Cd12S10TeSe (P1); DFT (LDA); mean electron mass: 0.08 m_e